Simulation summary

MgCdSn4O6 (Pm) was studied in r2SCAN, where its formation energy equals -1.51 eV per atom. GaAl6NAs6 (Cm) was studied in B1WC, where its computed band gap equals 1.13 eV. TmNiGe (P6_3/mmc) was studied in SevenNet-l3i5 (machine-learned potential), where its formation energy equals -0.79 eV per atom. hexagonal GST-147 (+4.5% [11-20]/[1-100] shear strain) was studied in optB88-vdW (remark: doubtful: the gap is so narrow that the bands may be crossed or inverted), where its computed band gap equals 0.12 eV. Experiment gives GeSb4Te7 (amorphous) an optical gap of 0.5 eV (film, optical transmission). NaIBr2 (R-3m) was studied in PBEsol+D3 (remark: doubtful: it relaxed to a cell whose proportions differ from the given one's by over 8%), where its lowest optical phonon at the zone centre (negative if imaginary) equals 61.81 cm⁻¹. Within r2SCAN, ScBi2O4Cl (P4/mmm) is found to have an elastic constant C13 of 34.39 GPa, an elastic constant C33 of 98.22 GPa, an elastic constant C44 of 25.32 GPa, a Poisson's ratio (Hill average) of 0.277, a longitudinal speed of sound in a polycrystal of 4.395 km/s and a transverse speed of sound in a polycrystal of 2.440 km/s. C4H11NO2Te (Pmn2_1) was studied in HSE06+D3, where its density equals 2.151 g/cm³, its mean distance to the nearest neighbour equals 1.216 Å, its lattice constant a equals 7.975 Å, its lattice constant b equals 6.941 Å, its lattice constant c equals 6.492 Å and its mean distance from the Te site to its 4 nearest neighbours equals 1.938 Å. Within HSE06, BaSnScNbO6 (R3m) (remark: doubtful) is found to have a hole mass (harmonic mean over directions) of 1.099 m_e.